Computed values

With r²SCAN, we obtain for a neutral aluminum antisite on the indium site in Sc2InAlN4 [Cmmm] (48-atom cell, from the pure elements) a formation energy of -2.4 eV.
With HSE, we obtain for RbTl2ClBr2 [Cm] an energy of mixing from Tl3ClBr2 and Rb3ClBr2 in the P-3m1 structure of 0.238 meV/atom.
Calculations on a neutral indium antisite on the lanthanum site (next to 2 In and 10 La) in La7In [Fm-3m] (32-atom cell) with r²SCAN yield a density of states within about 0.4 eV of the Fermi level of 1.360 states/eV per atom.
Calculations on a (11-20) slab of HfWN [P3m1] (6.2 Å film) with r²SCAN yield a mean distance to the nearest neighbour of 2.083 Å, a distance between the film's outermost nuclei of 4.715 Å and a shortest distance between two atoms of 2.027 Å.
Calculations on a neutral Ag vacancy in Au2AgTe4 [C2/c] (28-atom cell, from the pure elements) with HSE (remark: doubtful: it includes the strain energy of another functional's geometry) yield a formation energy of 1.0 eV.
With PBEsol+DMFT, we obtain for NbVSe4 [C2/m] a largest lasting moment of a d shell in the paramagnet of 0.982 μB, a largest instantaneous moment of a d shell of 2.011 μB and a mass enhancement of the quasiparticles of 1.810.
Calculations on CaPd4Ge2 [P4_2/mnm] with r2SCAN-L yield a density of states within about 0.4 eV of the Fermi level of 0.454 states/eV per atom.
Experimentally, Ba3SnO (Pm-3m) has a = 5.448 Å (antiperovskite). With r²SCAN, we obtain for antiperovskite Ba3SnO [Pm-3m] a lattice constant a of 5.467 Å.